TaNb3Co8Al4 (space group Pm-3m) was studied in r²SCAN, where its calculated bandgap equals 0.00 eV.
trigonal CMg2NTi4 (space group P-3m1, #164) was studied in LDA (remark: doubtful: it includes the strain energy of another functional's geometry), where its E_form equals -0.89 eV atom⁻¹.
SnGe5Se5Te (space group P2/m) (at 3 GPa) was studied in SCAN+rVV10, where its R at 589 nm equals 76.59 %, its real refractive index (589 nm) equals 3.877, its Im(ñ) at 589 nm equals 6.517, its real refractive index (193 nm) equals 0.967 and its Im(ñ) at 193 nm equals 1.339.
Within r²SCAN, TiCo2Sn (space group P4/mmm) (+0.5% biaxial strain in the (001) plane) is found to have a lowest zone-centre optic mode frequency (negative when imaginary) of 133.3 cm-1.
Within mBEEF, Sn3Ge2Si3 (space group P3m1) (remark: doubtful: it includes the strain energy of another functional's geometry) is found to have an E_form of 0.20 eV atom⁻¹.
Within HSE03, monoclinic Ba2GeS3 (space group C2/c, #15) is found to have an energy at which optical absorption first reaches 10 per micrometre of 3.329 eV, a R at 589 nm of 20.44 %, a real refractive index (589 nm) of 2.650, an Im(ñ) at 589 nm of 0.000 and an Im(ñ) at 193 nm of 1.243.
Within r²SCAN, rhombohedral Cd5Mg3Se6Te2 (space group R3m, #160) is found to have a m_h* (harmonic average over directions) of 0.350 m0.
Within HSE, tetragonal GeMn4Nb2Si (space group P4/mmm, #123) is found to have a calculated bandgap of 0.00 eV.